According to LAK, CsCl-type IrY (remark: doubtful: the k-mesh, or the interpolation on it, may be too coarse) has an electronic density of states near the Fermi level (within about 0.2 eV) of 0.189 states/eV per atom and an average band velocity magnitude at EF of 2.298 10⁵ m/s.